DFT results

manganese iron hydride (MnFeH4) (space group P1), start: r²SCAN by spin-polarised G0W0 from r2SCAN (with r2SCAN+U's spin-orbit coupling added) => fundamental gap from one-shot GW on top of r2SCAN with SOC included 1.13 eV, exchange splitting of the conduction band edge from G0W0 on top of r2SCAN including spin-orbit coupling 0.21 eV, spin-orbit-corrected offset of the lowest empty d level above E_C in single-shot GW starting from r2SCAN 0.00 eV
Na2NiSnO4 (space group P2/c), start: r²SCAN by spin-polarised G0W0 from r2SCAN (with r2SCAN+U's spin-orbit coupling added) => fundamental gap from one-shot GW on top of r2SCAN with SOC included 3.50 eV, exchange splitting of the conduction band edge from G0W0 on top of r2SCAN including spin-orbit coupling 0.00 eV, spin-orbit-corrected offset of the lowest empty d level above E_C in single-shot GW starting from r2SCAN 1.57 eV
MnCrHfO7 (space group P-3), start: r²SCAN by spin-polarised G0W0 from r2SCAN (with r2SCAN+U's spin-orbit coupling added) => fundamental gap from one-shot GW on top of r2SCAN with SOC included 3.72 eV, exchange splitting of the conduction band edge from G0W0 on top of r2SCAN including spin-orbit coupling 0.07 eV, spin-orbit-corrected offset of the lowest empty d level above E_C in single-shot GW starting from r2SCAN 0.00 eV